Calculated properties

silicon (100) surface in the 2×1 reconstruction with one fluorine atom at each end of every dimer, etch step (*Si)SiF3 + H2O(g) → *SiH + SiF3(OH)(g) (H2O breaking the last Si-Si back bond; once the site has reacted with 2 F2), 1.18 nm² surface cell by rev-vdW-DF2//r2SCAN+rVV10 (remark: r2SCAN+rVV10 missed its lab check on barriers; a higher saddle may lie on the way; the saddle covers only a later part of the step) => reaction barrier measured from the adsorbed initial state 0.66 eV, barrier height relative to the separated reactants 0.32 eV, maximum energy increase from any state to any later state along the reaction path, counting desorption 0.66 eV
4H-SiC(0001) slab with every top-layer silicon atom terminated by one hydrogen atom, reaction Si-H* + RuO4 → Si-(RuO4·H)*, 0.98 nm² supercell by optB88-vdW//r2SCAN+rVV10 (remark: r2SCAN+rVV10 missed its lab check on barriers; on the hexagonally stacked one of this polytype's two terraces) => energy barrier with respect to the adsorbed state 0.49 eV, TS energy relative to separated reactants 0.16 eV
otherwise bare Si(001)-2×1 with one Ge atom in the nearest like top site that isn't bonded to the site, reaction SiH2* → SiH* + H* (decomposition of an adsorbed fragment; the group's H moves to a surface Si atom that is bonded to its site) bridging neighbouring atoms of two dimers in one row (Si and Si), 2.36 nm² surface cell by r2SCAN+rVV10 (remark: this method missed its lab check on barriers; the reference surface relaxed to a lower form) => barrier height 1.01 eV, activation energy for the back reaction 0.88 eV
hydroxylated (-111) surface of monoclinic ZrO<sub>2</sub>, bearing 4.5 bridging OH groups per square nanometre, reaction O-H* + O-Hf(C5H5)(NMe2)2* → (O)2Hf(C5H5)(NMe2)* + HNMe2 (later ligand exchange; following O-H* + HfCp(NMe2)3 → O-Hf(C5H5)(NMe2)2* + HNMe2; the grafted Hf is bonded to two O of the surface), 1.33 nm² surface cell by HSE06-D3(BJ)//r2SCAN+rVV10 (remark: r2SCAN+rVV10 missed its lab check on barriers) => barrier height 0.43 eV, reverse activation barrier measured from the adsorbed final state 0.47 eV, energetic span δE, max(E<sub>j</sub> − E<sub>i</sub>) with state j after state i, desorption included 0.45 eV
Ge(110)-H surface, reaction Si3H8(g) + H* → Si2H5* + SiH4(g) (exchange with a surface group; the molecule's Si atom gives one of its own H atoms to the leaving group, and takes the surface's) at a surface Ge atom, 1.36 nm² surface cell by ωB97M-V//r2SCAN+rVV10 with a CCSD(T) cluster correction (remark: not checked against measurements) => activation energy with respect to the adsorbed reactant 1.83 eV, transition state energy with respect to the isolated reactants 1.39 eV, reverse activation barrier measured from the adsorbed final state 2.17 eV, energetic span δE, max(E<sub>j</sub> − E<sub>i</sub>) with state j after state i, desorption included 1.83 eV
amorphous WO3 with 4.1 OH per nm² (a model of tungsten's native oxide), reaction O-H* + HfCl4 → O-HfCl3* + HCl, 1.46 nm² cell by r2SCAN+rVV10 (remark: this method missed its lab check on barriers; one patch of a glass that a learned potential made) => energy barrier with respect to the adsorbed state 0.46 eV, TS energy relative to separated reactants -0.82 eV
TiN(111), with a full layer of NH in the places of the next N, reaction N-H* + Hf(NMe2)4 → N-Hf(NMe2)3* + HNMe2 (first ligand exchange), 0.93 nm² surface cell by rev-vdW-DF2//r2SCAN+rVV10 (remark: r2SCAN+rVV10 missed its lab check on barriers; crowded by its periodic images) => activation energy with respect to the adsorbed reactant 0.79 eV, transition state energy with respect to the isolated reactants 0.02 eV, reverse activation barrier measured from the adsorbed final state 0.04 eV
alpha-cristobalite SiO<sub>2</sub> (101) surface, single silanol coverage 4.9 /nm², reaction Hf-O-H* + SiH(NMe2)3 → Hf-O-SiH(NMe2)2* + HNMe2 (next cycle's ligand exchange; following O-H* + HfCl4 → O-HfCl3* + HCl and then O-HfCl3* + H2O → O-HfCl2(OH)* + HCl and then O-HfCl2(OH)* + H2O → O-HfCl(OH)2* + HCl and then O-HfCl(OH)2* + H2O → O-Hf(OH)3* + HCl; the grafted Hf is bonded to one O and one OH of the surface), 1.63 nm² surface cell by ωB97M-V//r2SCAN+rVV10 (remark: r2SCAN+rVV10 missed its lab check on barriers) => activation energy with respect to the adsorbed reactant 0.46 eV, transition state energy with respect to the isolated reactants -0.66 eV, reverse activation barrier measured from the adsorbed final state 1.12 eV, energetic span δE, max(E<sub>j</sub> − E<sub>i</sub>) with state j after state i, desorption included 0.60 eV
amorphous MoO<sub>3</sub> with 4.1 OH/nm² (model of the native oxide on Mo), reaction C6H6N* + H2O → aniline + OH* at a full inhibitor layer of aniline (bound by aniline + OH* → C6H6N* + H2O; 2.7 per nm²), 1.46 nm² supercell by optB88-vdW//r2SCAN+rVV10 (remark: r2SCAN+rVV10 missed its lab check on layers' densities and losses; from a constrained structure, not a true saddle; one patch of a glass that a learned potential made) => energy barrier with respect to the adsorbed state 0.69 eV, TS energy relative to separated reactants 0.16 eV
am-HfO<sub>2</sub> with 6.7 F per nm² of surface, ligand transfer F* + Zn(C2H5)2 → C2H5* + ZnF(C2H5), which hands C2H5 to a top Hf atom (originally bonded to 5 F and 1 O), 1.19 nm² surface cell by rev-vdW-DF2//r2SCAN+rVV10 (remark: r2SCAN+rVV10 missed its lab check on barriers; a higher saddle may lie on the way; one patch of a glass that a learned potential made; the barrier may be largely the molecule's release from another site; the surface is metastable, as it has a lower form) => reaction barrier with respect to the adsorbed reactant 1.18 eV, TS energy relative to separated reactants 0.38 eV, reverse reaction barrier with the products still adsorbed 0.27 eV, highest overall barrier between any state and a later state, with the desorption step counted 1.81 eV
amorphous Si3N4 with 4.3 NH2 and 4.3 NH per nm², reaction BuNH2 → C4H10N* + H* (by N-H scission, opening one of the surface's Si-N bonds; BuNH2 = butylamine), 1.16 nm² cell by r2SCAN+rVV10 (remark: this method missed its lab check on barriers; its edge-sharing tetrahedra may be unusually reactive; one patch of a glass that a learned potential made; the slab has a lower form) => energy barrier with respect to the adsorbed state 1.60 eV, TS energy relative to separated reactants 0.69 eV
Mo(110) with 5.4 Cl per nm² on its terrace, etch step *MoO2 + *Cl → MoO2Cl(g) (the Mo is an adatom, and takes Cl from the terrace), 1.12 nm² cell by r2SCAN+rVV10 (remark: not checked against measurements; a lower path may exist) => E<sub>a</sub> from the initial state of the path 0.18 eV
bare Ru(0001), reaction C4H7O* + H2 → butanal + H* at a full inhibitor layer of butanal (bound by butanal → C4H7O* + ½ H2; 3.8 per nm²), 1.57 nm² cell by optB88-vdW//r2SCAN+rVV10 (remark: r2SCAN+rVV10 missed its lab check on layers' densities and losses; includes a rearrangement of the surface; the adsorbed molecule has a nearly broken bond) => energy barrier with respect to the adsorbed state 0.06 eV
clean a-Al<sub>2</sub>O<sub>3</sub>, ligand transfer O* + SO2Cl2 → O-SO2Cl* + Cl*, which hands Cl to a top Al atom (originally bonded to 3 O), 1.11 nm² surface cell by r2SCAN+rVV10 (remark: not checked against measurements; a higher saddle may lie on the way; one patch of a glass that a learned potential made) => reaction barrier with respect to the adsorbed reactant 0.70 eV, TS energy relative to separated reactants -0.26 eV, energy barrier for the back reaction 2.49 eV, overall barrier height, max(E<sub>j</sub> − E<sub>i</sub>) for state j after state i 0.70 eV
GaN (000-1) surface, 2×2, Ga adatoms, otherwise adsorbate-free, reaction AlCl3(g) → AlCl2* + Cl* (dissociative adsorption; AlCl2 goes to the N rest atom and Cl to the Ga adatom) at an adatom and the nearest rest atom (bare Ga and bare N), 1.05 nm² surface cell by ωB97M-V//r2SCAN+rVV10 (remark: r2SCAN+rVV10 missed its lab check on barriers) => activation energy with respect to the adsorbed reactant 0.57 eV, transition state energy with respect to the isolated reactants -4.32 eV, activation energy for the back reaction 1.18 eV
Cu2O(100) with 5.6 bridging OH per nm² (a model of copper's native oxide), reaction C6H6N* + H* → aniline at a full inhibitor layer of aniline (bound by aniline + OH* → C6H6N* + H2O; 4.2 per nm²), 1.43 nm² cell by HSE06-D3(BJ)//r2SCAN+rVV10 (remark: r2SCAN+rVV10 missed its lab check on layers' densities and losses; a higher saddle may lie on the way) => activation energy E<sub>a</sub> 2.06 eV
MgSiO<sub>3</sub> (amorphous), reaction Si-O + HF → Si-F + H-O of one molecule with one Si-O bond, at one 1.59 Å bond chosen for a low-energy saddle point, where the Si under attack has 4 O neighbours and the leaving O has 1 Si and 2 Mg, its other bonds lying at 90° and 135° to this one by rev-vdW-DF2 on r2SCAN+rVV10 geometries (remark: barely checked against measurements; a learned potential made the glass; other bonds change too; probably about 0.2 eV too low, to judge by coupled cluster on molecules; the search is unsure in glasses with a metal; the highest of 2 saddles; includes the molecule's move from another atom, where it may react more easily; the attacked bond doesn't fully break) => activation energy E<sub>a</sub> from the lowest-energy pre-reaction state at the bond 0.78 eV
bare W(110), reaction Mo(C6H6)2 → C12H11Mo* + H* (by C-H scission) at a full inhibitor layer of aniline (bound by aniline → C6H6N* + ½ H2; 2.0 per nm²), 1.48 nm² cell by r2SCAN+rVV10 (remark: not checked against measurements; a spectator ligand has slipped on or left its metal; an unconfirmed saddle; other bonds change too) => energy barrier with respect to the adsorbed state 1.28 eV